CoPdCu in P-3m1, +1.5% isotropic strain within the (0001) plane
functional: DFT-PBEsol
remark: doubtful
out-of-plane strain ε⊥ for the (0001) orientation: -1.151 %

Li2TaNbO6 in R3, -2% biaxial strain in the (0001) plane
functional: DFT-PBE
out-of-plane strain ε⊥ for the (0001) orientation: 1.212 %

Nb3TiN4 in P-6m2, -3% isotropic strain within the (0001) plane
functional: DFT-PBE
out-of-plane strain ε⊥ for the (0001) orientation: 1.035 %

CaBi2SnO6 in R-3, +0.75% isotropic strain within the (0001) plane
functional: DFT-PBE
out-of-plane strain ε⊥ for the (0001) orientation: -0.291 %

ordered PbS0.2Se0.4Te0.4 in R3m, +1.2% isotropic strain within the (0001) plane
functional: DFT-PBEsol
out-of-plane strain ε⊥ for the (0001) orientation: -1.328 %

Ni6Ge2P in P-62m, +2% isotropic strain within the (0001) plane
functional: DFT-PBEsol
out-of-plane strain ε⊥ for the (0001) orientation: -3.607 %

ordered In0.75Ga0.25Se0.5S0.5 in P3m1, +1.5% isotropic strain within the (0001) plane
functional: PBE+D3(BJ)
out-of-plane strain ε⊥ for the (0001) orientation: -1.228 %

Ca3FeN3 in P63/m, +1% biaxial strain in the (0001) plane
functional: DFT-PBEsol
out-of-plane strain ε⊥ for the (0001) orientation: -0.500 %